DFT results

1. tetragonal calcium zirconium trioxide [P4mm]: r2SCAN bulk modulus B 122 GPa; vs experimental value: CaZrO3 (GdFeO3-type perovskite, Pnma): bulk modulus 154 GPa (isothermal, from high-pressure compression)